Computed values

According to DFT (PBE), Hf3Ti3Al6C10 in P3m1 (at 10 GPa) has a mean atomic volume of 11 Å³/atom.